Simulation summary

r²SCAN on HSE06 geometries gives a F-for-O substitution neighboring a N-for-O substitution in ferroelectric orthorhombic hafnium(IV) oxide (charge +1, spin 1/2, on the O site with 3 Hf at a mean 2.10 Å and the O site with 3 Hf at a mean 2.10 Å, about C1 symmetry, nucleus: F with 3 Hf at 2.13 to 2.34 Å, part of the defect, 2.86 Å from the atom with the most spin) (remark: the electron may be partly the host's own) a spin density integrated over the atom's Voronoi cell of -0.002 electrons.

HSE06 predicts that a B-for-C substitution neighboring a Ge-for-Si substitution in 4H-carborundum (4H polytype, charge +1, spin 1, on the hexagonal site of Si and the quasi-cubic site of C, about C1 symmetry, nucleus: Si with 3 C at 1.87 to 1.89 Å and 1 B at 1.99 Å, 1.99 Å from the atom with the most spin) (remark: the ground state is unsure) has a spin density integrated over the atom's Voronoi cell of 0.084 electrons, a site-projected net spin of s character (PAW sphere) of -0.001 electrons, a p-orbital spin population in the atom's PAW sphere of 0.045 electrons and a d contribution to the site's PAW-sphere spin magnetisation of 0.020 electrons.